At the r2SCAN level, Ta replacing C (TaC) in 4H-silicon carbide (4H polytype, quasi-cubic (k) C site, charge +3, Ta relaxed off the site, like an interstitial beside a vacancy) shows a tantalum–carbon separation (3 closest C atoms neighbouring Ta or its initial position) of 2.12 Å, a Ta–C stretching force constant for the 3 nearest C atoms among the neighbors of Ta and of its initial site of 11.8 eV/Å², a tantalum–silicon separation (2 closest Si atoms neighbouring Ta or its initial position) of 2.34 Å, a Ta–Si stretching force constant for the 2 nearest Si atoms among the neighbors of Ta and of its initial site of 18.1 eV/Å², a 3rd shortest Ta–Si distance, counting neighbors of Ta and of its unrelaxed position of 2.35 Å and a Ta–Si bond-stretching force constant (3rd closest Si atom among the neighbours of Ta and of its original site) of 17.7 eV/Å².